α-cristobalite SiO2(101) surface with 4.9 single silanol groups/nm², reaction O-H* + SiHCl3 → O-SiCl3* + H2 (first ligand exchange), calculated in a cell of 1.63 square nanometers by transition-state theory on r2SCAN+rVV10 (remark: this method missed its lab check on barriers) → log10 of the rate constant (s⁻¹) for reaction from the adsorbed state at 300 °C -0.2, log10 of the rate constant (s⁻¹) for reaction from the adsorbed state at 400 °C 1.6
H-covered Si(111) surface, apart from the reacting sites, reaction SiH3CH3(g) → SiH3* + CH3* (dissociative adsorption) at two neighbouring top atoms (bare Si and bare Si), cell cross-section 1.15 nm² parallel to the surface by transition-state theory on HSE06-D3(BJ)//r2SCAN+rVV10 (remark: r2SCAN+rVV10 missed its lab check on barriers) → log10 of the rate constant in s⁻¹ from the adsorbed state at 800 °C 7.4, log10 of the rate constant in s⁻¹ from the adsorbed state at 1000 °C 8.1
hydrogen-terminated germanium (110) with one Ge-H bond per top-layer atom, etch step (*Ge)(*GeH)2GeH + HF(g) + NH3(g) → (*Ge)(*GeH)2GeF + H2(g) + NH3(g) (HF replacing H, with NH3 as the proton's relay), computational cell spanning 1.36 nm² in the surface plane by transition-state theory on HSE06-D3(BJ)//r2SCAN+rVV10 (remark: r2SCAN+rVV10 missed its lab check on barriers) → log10 of the rate constant in s⁻¹ for reaction from the adsorbed state at 25 °C -12.6, log10 of the rate constant in s⁻¹ for reaction from the adsorbed state at 250 °C -2.2, log10 of the rate constant in s⁻¹ for reaction from the adsorbed state at 600 °C 3.3
W(110) with 3.5 Cl per nm² on its terrace, etch step *WOCl + *Cl → WOCl2(g) (the W is an adatom, and takes Cl from the terrace), 1.13 nm² cell by transition-state theory on RPBE//r2SCAN+rVV10 (remark: not checked against measurements; the products lie above the transition state) → lg(k/s⁻¹) for passage over the barrier at 25 °C -1.2, lg(k/s⁻¹) for passage over the barrier at 250 °C 5.1, lg(k/s⁻¹) for passage over the barrier at 600 °C 8.4
clean Si0.5Ge0.5(001)-2×1, strained to the lattice of Si (−2.0%), reaction SiH2Cl2(g) → SiHCl2* + H* (dissociative adsorption) at the two atoms of one dimer (bare Ge and bare Ge), 2.36 nm² cell by transition-state theory on r2SCAN+rVV10 (remark: this method missed its lab check on barriers; one random arrangement of the alloy) → log10 of the rate constant in s⁻¹ from the adsorbed state at 800 °C 9.4, log10 of the rate constant in s⁻¹ from the adsorbed state at 1000 °C 9.7
GaN (10-10) (clean, 1 Al in nearest like top-layer site not bonded to reaction site), reaction NH3(g) → NH2* + H* (dissociative adsorption; NH2 goes to the Ga atom and H to the N atom) at two bonded surface atoms (bare Ga and bare N), cell cross-section 1.32 nm² parallel to the surface by transition-state theory on rev-vdW-DF2//r2SCAN+rVV10 (remark: r2SCAN+rVV10 missed its lab check on barriers; a higher saddle may lie on the way; the adsorbed state is at another site) → log10 of the rate constant in s⁻¹ from the adsorbed state at 700 °C 7.6, log10 of the rate constant in s⁻¹ from the adsorbed state at 900 °C 8.6, log10 of the rate constant in s⁻¹ from the adsorbed state at 1100 °C 9.3
hydroxylated monoclinic HfO2(-111) with 2.3×10¹⁴ cm⁻² terminal and 2.3×10¹⁴ cm⁻² bridging OH groups, reaction O-H* + RuCp2 → O-Ru(C5H5)* + CpH (first ligand exchange), cell cross-section 1.31 nm² parallel to the surface by transition-state theory on rev-vdW-DF2//r2SCAN+rVV10 (remark: r2SCAN+rVV10 missed its lab check on barriers; the products lie above the transition state; the reference surface relaxed to a lower form) → log10 of the rate constant in s⁻¹ from the adsorbed state at 100 °C -11.0, log10 of the rate constant in s⁻¹ from the adsorbed state at 200 °C -6.0, log10 of the rate constant in s⁻¹ from the adsorbed state at 300 °C -2.7, log10 of the rate constant in s⁻¹ from the adsorbed state at 400 °C -0.5
bare α-Al2O3(0001), ligand transfer O* + NbF5 → O-NbF4* + F*, which hands F to a top Al atom (originally bonded to 3 O), 1.37 nm² cell by transition-state theory on HSE06-D3(BJ)//r2SCAN+rVV10 (remark: not checked against measurements; a higher saddle may lie on the way) → log10 of the rate constant (s⁻¹) from the adsorbed state at 150 °C 12.0
Si(001) 2×1 surface, H-terminated away from the reaction site, with one C atom in the nearest top-layer site of the same kind not bonded to the reaction site, reaction Ge2H6(g) → GeH3* + GeH3* (dissociative adsorption) at the two atoms of one dimer (bare Si and bare Si), cell cross-section 2.36 nm² parallel to the surface by transition-state theory on HSE06-D3(BJ)//r2SCAN+rVV10 with a ωB97M-V cluster correction (remark: r2SCAN+rVV10 missed its lab check on barriers; a lower path may exist) → log10 of the rate constant in s⁻¹ from the adsorbed state at 800 °C 9.3, log10 of the rate constant in s⁻¹ from the adsorbed state at 1000 °C 9.9
hydroxylated wurtzite ZnO(10-10), with 3.0 terminal OH, 3.0 bridging OH and 3.0 H2O per nm², reaction O-H* + ZrCl4 → O-ZrCl3* + HCl (first ligand exchange), cell cross-section 1.34 nm² parallel to the surface by transition-state theory on ωB97M-V//r2SCAN+rVV10 (remark: r2SCAN+rVV10 missed its lab check on barriers; other bonds change too; the saddle may be that of another motion) → log10 of the rate constant in s⁻¹ from the adsorbed state at 100 °C -6.3, log10 of the rate constant in s⁻¹ from the adsorbed state at 200 °C -2.5, log10 of the rate constant in s⁻¹ from the adsorbed state at 300 °C 0.0, log10 of the rate constant in s⁻¹ from the adsorbed state at 400 °C 1.8
uncovered Ru(0001) surface, reaction NMe2* → NMe* + CH3* (ligand's decomposition on a metal; following HNMe2 → NMe2* + H), cell cross-section 1.01 nm² parallel to the surface by transition-state theory on r2SCAN+rVV10 (remark: a lower path may exist) → log10[k(100 °C)/s⁻¹] -6.4, log10[k(200 °C)/s⁻¹] -2.3, log10[k(300 °C)/s⁻¹] 0.4, log10[k(400 °C)/s⁻¹] 2.4
Cl-covered Si(001)-2×1, with one P atom just under the site, reaction SiCl2(g) + Cl* → SiCl3* (insertion in a surface bond) at a surface Si atom, 2.36 nm² cell by transition-state theory on HSE06-D3(BJ)//r2SCAN+rVV10 (remark: not checked against measurements; its electronic state is in doubt) → log10(k/s⁻¹) from the start of the reaction path at 800 °C 10.9, log10(k/s⁻¹) from the start of the reaction path at 1000 °C 11.0
β-phase Si3N4(0001) with surface group densities of 6.0 nm⁻² (NH2) and 6.0 nm⁻² (NH), reaction N-H* + RuCp2 → N-Ru(C5H5)* + CpH (first ligand exchange), cell cross-section 1.50 nm² parallel to the surface by transition-state theory on rev-vdW-DF2//r2SCAN+rVV10 (remark: r2SCAN+rVV10 missed its lab check on barriers; the products lie above the transition state) → log10 of the rate constant in s⁻¹ from the adsorbed state at 100 °C -20.0, log10 of the rate constant in s⁻¹ from the adsorbed state at 200 °C -13.1, log10 of the rate constant in s⁻¹ from the adsorbed state at 300 °C -8.6, log10 of the rate constant in s⁻¹ from the adsorbed state at 400 °C -5.4
(10-10) surface of GaN with one OH bonded to each outermost gallium atom and one H to each outermost nitrogen atom, etch step *Ga + *OH + HCl(g) + H2O(g) → *Ga-Cl + H2O(g) + H2O(g) (HCl turning OH into H2O, with H2O as the proton's relay), computational cell spanning 0.99 nm² in the surface plane by transition-state theory on HSE06-D3(BJ)//r2SCAN+rVV10 (remark: not checked against measurements; the products lie above the transition state) → log10 of the rate constant of crossing the barrier in s⁻¹ (from an intermediate, 25 °C) 7.5, log10 of the rate constant of crossing the barrier in s⁻¹ (from an intermediate, 250 °C) 10.0, log10 of the rate constant of crossing the barrier in s⁻¹ (from an intermediate, 600 °C) 11.4
hydroxylated hexagonal La2O3(0001) surface with 10.0 OH/nm², reaction O-H* + ZrCp(NMe2)3 → O-Zr(C5H5)(NMe2)2* + HNMe2 (first ligand exchange), cell cross-section 1.20 nm² parallel to the surface by transition-state theory on HSE06-D3(BJ)//r2SCAN+rVV10 (remark: r2SCAN+rVV10 missed its lab check on barriers) → log10 of the rate constant in s⁻¹ from the adsorbed state at 100 °C 9.7, log10 of the rate constant in s⁻¹ from the adsorbed state at 200 °C 10.3, log10 of the rate constant in s⁻¹ from the adsorbed state at 300 °C 10.6, log10 of the rate constant in s⁻¹ from the adsorbed state at 400 °C 10.9